Calculated properties

PET-OMat-S (machine-learned potential) run on TaNb3BC3 (Cm) finished: formation energy per atom = -0.2 eV per atom
optB86b-vdW run on AuInTe4 (C2/m), -3% biaxial strain parallel to (001) finished: electronic density of states near the Fermi level (within about 0.2 eV) = 0.450 states/eV per atom